Computed values

| Compound | Space group | Method | Result |
|---|---|---|---|
| Co2 Fe1 Sc8 | C2/m, No. 12 | DFT (r2SCAN) | Sc–Co nearest-neighbor distance 2.44 Å; Sc–Fe nearest-neighbor distance 2.71 Å |
| Ca2CuNiN2 | Pmmm | DFT (r2SCAN) | Ni–N nearest-neighbor distance 1.76 Å; Cu–N nearest-neighbor distance 1.84 Å; Ca–N nearest-neighbor distance 2.45 Å |
| Bi2 Ni1 Sc6 | P6̄2m, No. 189 | DFT (r2SCAN) | Sc–Ni nearest-neighbor distance 2.66 Å; Sc–Bi nearest-neighbor distance 3.08 Å |
| Ba2Pt6SiP | R-3m | DFT (r2SCAN) | Pt–P nearest-neighbor distance 2.38 Å; Pt–Si nearest-neighbor distance 2.45 Å; Ba–Pt nearest-neighbor distance 3.31 Å |
| Ag1 Lu2 Os1 | Fm3̄m, No. 225 | DFT (r2SCAN) | Lu–Ag nearest-neighbor distance 2.95 Å; Lu–Os nearest-neighbor distance 2.95 Å |
| La1 Mg3 Si2 | C2/m, No. 12 | DFT (r2SCAN) | Mg–Si nearest-neighbor distance 2.59 Å; La–Si nearest-neighbor distance 3.20 Å |
| Br2 Cs2 Hf1 I4 | C2/m, No. 12 | r2SCAN+rVV10 | Hf–Br nearest-neighbor distance 2.58 Å; Hf–I nearest-neighbor distance 2.86 Å; Cs–Br nearest-neighbor distance 3.77 Å |
| Cu1 Zn3 Zr1 | P2₁/m, No. 11 | DFT (r2SCAN) | Cu–Zn nearest-neighbor distance 2.46 Å; distance between nearest zinc atoms 2.46 Å; Zr–Zn nearest-neighbor distance 2.82 Å |